formula, functional, distance to the nearest O atom (at its lowest site) [Å], height above the clean surface's outermost atom (at its lowest site) [Å], Bader charge (at its lowest site) [e], magnitude of its Hirshfeld spin moment (at its lowest site) [μB]
single manganese adatom on a bare MgO(100) surface, r2SCAN+rVV10, 2.03, 2.20, 0.01, 4.93